DFT results

| crystal | system | method | result |
|---|---|---|---|
| Si(100)-(2×1) slab fully F-capped at the dimers, one F per dimer atom | etch step (*Si)SiF3 + *Si-F → *Si + *Si + SiF4(g) (SiF4 leaving, with a neighbour's F; once the site has reacted with 2 F2), 1.18 nm² slab cell | r2SCAN+rVV10 | ΔE_ZPE for the activation barrier -0.04 eV; zero-point energy correction to the reaction energy, products separated -0.05 eV |
| low-cristobalite SiO2(101) with 4.9 single silanol groups per square nanometre | reaction O-GaEt2* + H2O + H2O → O-GaEt(OH)* + C2H6 + H2O (co-reactant's ligand exchange; following O-H* + GaEt3 → O-GaEt2* + C2H6; the grafted Ga is bonded to one O and one OH of the surface), in-plane supercell area 1.63 nm² | r2SCAN+rVV10 | zero-point correction to Ea from the adsorbed state -0.14 eV; zero-point energy correction to the transition-state energy relative to the separated reactants 0.09 eV; zero-point correction to the co-adsorption energy of both molecules before reaction 0.23 eV; ZPE correction to the reaction energy, separated reactants → separated products 0.06 eV |